Calculated properties

scalar-relativistic PBE0 gives an isolated C⁰–Ca⁰ atom pair (lowest state found, head-on (180° c.m. scattering), c.m. energies) (remark: not checked against measurements) a turning-point distance for a collision energy of 1 eV of 1.540 Å, a turning-point distance for a collision energy of 3 eV of 1.385 Å, a turning-point distance for a collision energy of 10 eV of 1.152 Å, a turning-point distance for a collision energy of 30 eV of 0.942 Å, a turning-point distance for a collision energy of 100 eV of 0.727 Å and a turning-point distance for a collision energy of 300 eV of 0.521 Å.